Computed values

amorphous-phase InGaZnO4, Zn atom (neighbours O at 1.92, 1.97 and 1.98 Å; H at 1.65 and 1.75 Å; nearest metal Zn at 2.95 Å; 1.65 Å from the defect) at an O vacancy holding two H (charge +1; as two H on metals; the missing O was bonded to 3 In and 1 Zn; nearest metals Zn at 1.7 Å, In at 2.3 Å, In at 2.3 Å, In at 2.5 Å and Zn at 3.0 Å) by LAK on r2SCAN geometries (remark: a learned potential made the glass; the structure isn't a minimum in HSE06; this form is never the stable one in HSE06) -> net s spin on the atom (in its PAW sphere) -0.016 electrons, net p spin on the atom (in its PAW sphere) -0.007 electrons, net d spin on the atom (in its PAW sphere) 0.094 electrons